Calculations on H at an interstitial site (H_i) in Al20MgLi2 (I4/mmm) with r2SCAN yield a binding energy for single-H insertion of 0.15 eV, a volume occupied by a single inserted H atom of 1.1 Å³ and a Δμ_tot of the cell upon incorporation of a single H atom of 0.00 μB.

Calculations on H at an interstitial site (H_i) in ordered W0.5Mo0.5 (Cmmm) with r2SCAN yield a binding energy for single-H insertion of -0.69 eV, a volume occupied by a single inserted H atom of 2.8 Å³ and a Δμ_tot of the cell upon incorporation of a single H atom of 0.00 μB.

With r2SCAN+rVV10, we obtain for interstitial H in Al4Sb3As (I-42m) a binding energy for single-H insertion of -1.30 eV, a volume occupied by a single inserted H atom of -4.0 Å³ and a Δμ_tot of the cell upon incorporation of a single H atom of 0.00 μB.

Calculations on interstitial H in rock-salt ErSb (Fm-3m) with r2SCAN+rVV10 (remark: 4f moments left out) yield a binding energy for single-H insertion of -0.99 eV, a volume occupied by a single inserted H atom of -1.3 Å³ and a Δμ_tot of the cell upon incorporation of a single H atom of 0.00 μB.

With r2SCAN, we obtain for H at an interstitial site (H_i) in CuMgAs (F-43m) a binding energy for single-H insertion of -1.57 eV, a volume occupied by a single inserted H atom of 9.5 Å³ and a Δμ_tot of the cell upon incorporation of a single H atom of 0.00 μB.

With r2SCAN, we obtain for H at an interstitial site (H_i) in ordered Fe3Ge0.5Si0.5 (P-6m2) (remark: in a cell of 16 atoms) a binding energy for single-H insertion of -0.13 eV and a volume occupied by a single inserted H atom of 1.5 Å³.

Calculations on H at an interstitial site (H_i) in Mg2Lu Laves phase with r2SCAN yield a binding energy for single-H insertion of 0.53 eV, a volume occupied by a single inserted H atom of 1.2 Å³ and a Δμ_tot of the cell upon incorporation of a single H atom of 0.00 μB.

With r2SCAN, we obtain for H at an interstitial site (H_i) in VTiN (I-4m2) a binding energy for single-H insertion of 0.56 eV, a volume occupied by a single inserted H atom of 0.1 Å³ and a Δμ_tot of the cell upon incorporation of a single H atom of -0.50 μB.